First-principles data

VOCl(OH)(H2O)3⁺ (aq), distorted octahedral, singlet by B3LYP-D4/C-PCM with no outer waters => vanadium–chlorine bond length 2.244 Å, bond distance between vanadium and the oxo oxygen 1.562 Å, V–OH bond length 1.760 Å, shortest V–OH2 bond length 2.076 Å, d_max(V–OH2) 2.287 Å
aqueous species VO3Cl²⁻, tetrahedral, singlet by B3LYP-D4/C-PCM with no outer waters => vanadium–chlorine bond length 2.311 Å, bond distance between vanadium and the oxo oxygen 1.667 Å
aqueous-phase [VO2Cl(H2O)3], distorted octahedral, singlet by B3LYP-D4/C-PCM with no outer waters => vanadium–chlorine bond length 2.320 Å, bond distance between vanadium and the oxo oxygen 1.610 Å, shortest V–OH2 bond length 2.108 Å, d_max(V–OH2) 2.329 Å